Formula & System & Method & Remark & Harmonic vibrational frequency of the band's lowest mode [cm-1] & Harmonic wave number of the uppermost mode in the band [cm-1] & Harmonic frequency ω seen with the IR field perpendicular to the surface plane [cm-1] & Harmonic wavenumber for an electric field parallel to the surface [cm-1] \\
\hline
α-cristobalite SiO2(101) with 4.9 single silanols per nm² & band of the Si-O stretch of OH bonded to Si (mixed with the motion of the slab's own bonds; 2 modes per cell) at the reacting site before the step O-HfBr3* + H → O-HfBr2* + HBr (earlier: HfBr4 binds at O-H and loses Br as HBr), 1.6 nm² cell & r2SCAN+rVV10 & such values missed their lab check in r2SCAN+rVV10 & 930 & 962 & 945 & 955 \\
amorphous HfO2 with 6.7 OH per nm² & band of the bend of OH bonded to two Hf (mixed with the rock of CH3 bonded to Si; the lower in wavenumber of 2 such; 2 modes per cell) at the reacting site after the step O-H* + SiMe3(NMe2) → O-SiMe3* + HNMe2, 1.2 nm² cell & r2SCAN+rVV10 & such values missed their lab check in r2SCAN+rVV10; one small patch, and a learned potential made the glass; the product may have lower forms & 753 & 779 & 761 & 771 \\